Simulation summary

N2_ads on molybdenum (321) was studied in rev-vdW-DF2, where its zero-point energy change on adsorption equals 0.04 eV, its net Bader charge on the adsorbate equals -1.59 e, its work function change on adsorption (one adsorbate per 1.11 nm²) equals 0.08 eV and its highest harmonic wavenumber of the adsorbate equals 824 cm-1.
Within rev-vdW-DF2, CO2/CoSi2(110) with mixed Co/Si termination is found to have a zero-point energy change on adsorption of 0.01 eV, a net Bader charge on the adsorbate of -1.48 e, a work function change on adsorption (one adsorbate per 1.21 nm²) of 0.14 eV and a highest harmonic wavenumber of the adsorbate of 1239 cm-1.
CH4_ads on ruthenium (10-11) was studied in rev-vdW-DF2, where its zero-point energy change on adsorption equals 0.01 eV, its net Bader charge on the adsorbate equals 0.00 e, its work function change on adsorption (one adsorbate per 0.93 nm²) equals -0.36 eV and its highest harmonic wavenumber of the adsorbate equals 3065 cm-1.
Within rev-vdW-DF2, HCHO adsorbed on the (010) surface of NiSi with mixed Ni/Si termination (lattice parameters b < a < c) is found to have a zero-point energy change on adsorption of 0.11 eV, a net Bader charge on the adsorbate of -1.40 e, a work function change on adsorption (one adsorbate per 1.16 nm²) of -0.08 eV and a highest harmonic wavenumber of the adsorbate of 2972 cm-1.
CH3CH2CH3 adsorbed on Si-terminated tetragonal WSi2(112) was studied in rev-vdW-DF2, where its zero-point energy change on adsorption equals 0.01 eV, its net Bader charge on the adsorbate equals -0.04 e, its work function change on adsorption (one adsorbate per 1.24 nm²) equals -0.06 eV and its highest harmonic wavenumber of the adsorbate equals 2994 cm-1.